Computed values

1. MoPt2-type WPt2: r²SCAN (remark: not checked against measurements) W s-state weight in the summed PDOS at E_F 3 %, W-p fraction of the projected DOS at the Fermi energy 1 %, W d-state weight in the summed PDOS at E_F 50 %, Pt s-state weight in the summed PDOS at E_F 3 %, Pt-p fraction of the projected DOS at the Fermi energy 4 %, Pt d-state weight in the summed PDOS at E_F 39 %